- gaseous Se(NHMe)(NEtMe), name: (ethylmethylamido)(methylamido)selenium: binary-encounter-Bethe (BEB) theory on Hartree-Fock orbitals with an ωB97M-V threshold (remark: not checked against measurements) Maxwell-averaged electron ionisation rate coefficient ⟨σv⟩ at T_e = 2 eV 7.6e-16 m³/s, Maxwell-averaged electron ionisation rate coefficient ⟨σv⟩ at T_e = 3 eV 5e-15 m³/s, Maxwell-averaged electron ionisation rate coefficient ⟨σv⟩ at T_e = 5 eV 2.8e-14 m³/s, Maxwell-averaged electron ionisation rate coefficient ⟨σv⟩ at T_e = 10 eV 1.4e-13 m³/s
- gaseous CrO2, name: chromium dioxide: binary-encounter-Bethe (BEB) theory on G0W0 levels//ωB97X-D3(BJ) (remark: not checked against measurements) Maxwell-averaged electron ionisation rate coefficient ⟨σv⟩ at T_e = 2 eV 1.4e-16 m³/s, Maxwell-averaged electron ionisation rate coefficient ⟨σv⟩ at T_e = 3 eV 1.3e-15 m³/s, Maxwell-averaged electron ionisation rate coefficient ⟨σv⟩ at T_e = 5 eV 8.6e-15 m³/s, Maxwell-averaged electron ionisation rate coefficient ⟨σv⟩ at T_e = 10 eV 4.5e-14 m³/s
- gaseous Ru(OH)3, name: trihydroxoruthenium: binary-encounter-Bethe (BEB) theory on G0W0 levels//ωB97X-D3(BJ) (remark: not checked against measurements) Maxwell-averaged electron ionisation rate coefficient ⟨σv⟩ at T_e = 2 eV 4e-16 m³/s, Maxwell-averaged electron ionisation rate coefficient ⟨σv⟩ at T_e = 3 eV 2.9e-15 m³/s, Maxwell-averaged electron ionisation rate coefficient ⟨σv⟩ at T_e = 5 eV 1.7e-14 m³/s, Maxwell-averaged electron ionisation rate coefficient ⟨σv⟩ at T_e = 10 eV 8.5e-14 m³/s
- gaseous GaBr3(OMe2), name: tribromo(dimethyl ether)gallium: binary-encounter-Bethe (BEB) theory on G0W0 levels//ωB97X-D3(BJ) (remark: not checked against measurements) Maxwell-averaged electron ionisation rate coefficient ⟨σv⟩ at T_e = 2 eV 7e-16 m³/s, Maxwell-averaged electron ionisation rate coefficient ⟨σv⟩ at T_e = 3 eV 5.7e-15 m³/s, Maxwell-averaged electron ionisation rate coefficient ⟨σv⟩ at T_e = 5 eV 3.6e-14 m³/s, Maxwell-averaged electron ionisation rate coefficient ⟨σv⟩ at T_e = 10 eV 1.7e-13 m³/s
- gaseous Fe(CO)4(PMe3), name: tetracarbonyl(trimethylphosphine)iron: binary-encounter-Bethe (BEB) theory on Hartree-Fock orbitals with an ωB97M-V threshold (remark: not checked against measurements; its ionization threshold is unsure) Maxwell-averaged electron ionisation rate coefficient ⟨σv⟩ at T_e = 2 eV 7.1e-16 m³/s, Maxwell-averaged electron ionisation rate coefficient ⟨σv⟩ at T_e = 3 eV 4.2e-15 m³/s, Maxwell-averaged electron ionisation rate coefficient ⟨σv⟩ at T_e = 5 eV 2.5e-14 m³/s, Maxwell-averaged electron ionisation rate coefficient ⟨σv⟩ at T_e = 10 eV 1.4e-13 m³/s
- gaseous TiCl3(OSiH3), name: trichloro(siloxo)titanium: binary-encounter-Bethe (BEB) theory on G0W0 levels//ωB97X-D3(BJ) (remark: not checked against measurements) Maxwell-averaged electron ionisation rate coefficient ⟨σv⟩ at T_e = 2 eV 2.9e-16 m³/s, Maxwell-averaged electron ionisation rate coefficient ⟨σv⟩ at T_e = 3 eV 3e-15 m³/s, Maxwell-averaged electron ionisation rate coefficient ⟨σv⟩ at T_e = 5 eV 2.3e-14 m³/s, Maxwell-averaged electron ionisation rate coefficient ⟨σv⟩ at T_e = 10 eV 1.3e-13 m³/s
- gaseous W(CO)4(PMe3), name: tetracarbonyl(trimethylphosphine)tungsten: binary-encounter-Bethe (BEB) theory on G0W0 levels//ωB97X-D3(BJ) (remark: not checked against measurements) Maxwell-averaged electron ionisation rate coefficient ⟨σv⟩ at T_e = 2 eV 2e-15 m³/s, Maxwell-averaged electron ionisation rate coefficient ⟨σv⟩ at T_e = 3 eV 1.1e-14 m³/s, Maxwell-averaged electron ionisation rate coefficient ⟨σv⟩ at T_e = 5 eV 5.2e-14 m³/s, Maxwell-averaged electron ionisation rate coefficient ⟨σv⟩ at T_e = 10 eV 2.4e-13 m³/s
- gaseous PdF4, name: palladium tetrafluoride: binary-encounter-Bethe (BEB) theory on G0W0 levels//ωB97X-D3(BJ) (remark: not checked against measurements) Maxwell-averaged electron ionisation rate coefficient ⟨σv⟩ at T_e = 2 eV 3e-17 m³/s, Maxwell-averaged electron ionisation rate coefficient ⟨σv⟩ at T_e = 3 eV 4.9e-16 m³/s, Maxwell-averaged electron ionisation rate coefficient ⟨σv⟩ at T_e = 5 eV 5.4e-15 m³/s, Maxwell-averaged electron ionisation rate coefficient ⟨σv⟩ at T_e = 10 eV 4.1e-14 m³/s
- gaseous Mg(NHMe)2, name: bis(methylamido)magnesium: binary-encounter-Bethe (BEB) theory on G0W0 levels//ωB97X-D3(BJ) (remark: not checked against measurements) Maxwell-averaged electron ionisation rate coefficient ⟨σv⟩ at T_e = 2 eV 8.3e-16 m³/s, Maxwell-averaged electron ionisation rate coefficient ⟨σv⟩ at T_e = 3 eV 5e-15 m³/s, Maxwell-averaged electron ionisation rate coefficient ⟨σv⟩ at T_e = 5 eV 2.6e-14 m³/s, Maxwell-averaged electron ionisation rate coefficient ⟨σv⟩ at T_e = 10 eV 1.2e-13 m³/s
- gaseous IrH(PF3)3, name: hydridotris(trifluorophosphine)iridium: binary-encounter-Bethe (BEB) theory on G0W0 levels//ωB97X-D3(BJ) (remark: not checked against measurements) Maxwell-averaged electron ionisation rate coefficient ⟨σv⟩ at T_e = 2 eV 5.4e-16 m³/s, Maxwell-averaged electron ionisation rate coefficient ⟨σv⟩ at T_e = 3 eV 3.9e-15 m³/s, Maxwell-averaged electron ionisation rate coefficient ⟨σv⟩ at T_e = 5 eV 2.5e-14 m³/s, Maxwell-averaged electron ionisation rate coefficient ⟨σv⟩ at T_e = 10 eV 1.4e-13 m³/s
- gaseous PHBr, name: bromohydridophosphorus: binary-encounter-Bethe (BEB) theory on G0W0 levels//ωB97X-D3(BJ) (remark: not checked against measurements) Maxwell-averaged electron ionisation rate coefficient ⟨σv⟩ at T_e = 2 eV 3.4e-16 m³/s, Maxwell-averaged electron ionisation rate coefficient ⟨σv⟩ at T_e = 3 eV 2.6e-15 m³/s, Maxwell-averaged electron ionisation rate coefficient ⟨σv⟩ at T_e = 5 eV 1.5e-14 m³/s, Maxwell-averaged electron ionisation rate coefficient ⟨σv⟩ at T_e = 10 eV 7.2e-14 m³/s
- gaseous RuBr2(CO)4, name: dibromotetracarbonylruthenium: binary-encounter-Bethe (BEB) theory on G0W0 levels//ωB97X-D3(BJ) (remark: not checked against measurements) Maxwell-averaged electron ionisation rate coefficient ⟨σv⟩ at T_e = 2 eV 9.8e-16 m³/s, Maxwell-averaged electron ionisation rate coefficient ⟨σv⟩ at T_e = 3 eV 6.9e-15 m³/s, Maxwell-averaged electron ionisation rate coefficient ⟨σv⟩ at T_e = 5 eV 4e-14 m³/s, Maxwell-averaged electron ionisation rate coefficient ⟨σv⟩ at T_e = 10 eV 1.9e-13 m³/s
- gaseous ScCl3(thf), name: trichloro(tetrahydrofuran)scandium: binary-encounter-Bethe (BEB) theory on Hartree-Fock orbitals with an ωB97M-V threshold (remark: not checked against measurements) Maxwell-averaged electron ionisation rate coefficient ⟨σv⟩ at T_e = 2 eV 3.3e-16 m³/s, Maxwell-averaged electron ionisation rate coefficient ⟨σv⟩ at T_e = 3 eV 3.4e-15 m³/s, Maxwell-averaged electron ionisation rate coefficient ⟨σv⟩ at T_e = 5 eV 2.6e-14 m³/s, Maxwell-averaged electron ionisation rate coefficient ⟨σv⟩ at T_e = 10 eV 1.5e-13 m³/s
- gaseous AlCl3(thf), name: trichloro(tetrahydrofuran)aluminium: binary-encounter-Bethe (BEB) theory on G0W0 levels//ωB97X-D3(BJ) (remark: not checked against measurements) Maxwell-averaged electron ionisation rate coefficient ⟨σv⟩ at T_e = 2 eV 4.2e-16 m³/s, Maxwell-averaged electron ionisation rate coefficient ⟨σv⟩ at T_e = 3 eV 4.1e-15 m³/s, Maxwell-averaged electron ionisation rate coefficient ⟨σv⟩ at T_e = 5 eV 3e-14 m³/s, Maxwell-averaged electron ionisation rate coefficient ⟨σv⟩ at T_e = 10 eV 1.7e-13 m³/s
- gaseous CF2ClI, name: chlorodifluoroiodomethane: binary-encounter-Bethe (BEB) theory on G0W0 levels//ωB97X-D3(BJ) (remark: not checked against measurements) Maxwell-averaged electron ionisation rate coefficient ⟨σv⟩ at T_e = 2 eV 2.8e-16 m³/s, Maxwell-averaged electron ionisation rate coefficient ⟨σv⟩ at T_e = 3 eV 2.4e-15 m³/s, Maxwell-averaged electron ionisation rate coefficient ⟨σv⟩ at T_e = 5 eV 1.6e-14 m³/s, Maxwell-averaged electron ionisation rate coefficient ⟨σv⟩ at T_e = 10 eV 8.1e-14 m³/s
- gaseous BCl2(OiPr), name: dichloro(isopropoxy)borane: binary-encounter-Bethe (BEB) theory on G0W0 levels//ωB97X-D3(BJ) (remark: not checked against measurements) Maxwell-averaged electron ionisation rate coefficient ⟨σv⟩ at T_e = 2 eV 2.3e-16 m³/s, Maxwell-averaged electron ionisation rate coefficient ⟨σv⟩ at T_e = 3 eV 2.5e-15 m³/s, Maxwell-averaged electron ionisation rate coefficient ⟨σv⟩ at T_e = 5 eV 2e-14 m³/s, Maxwell-averaged electron ionisation rate coefficient ⟨σv⟩ at T_e = 10 eV 1.2e-13 m³/s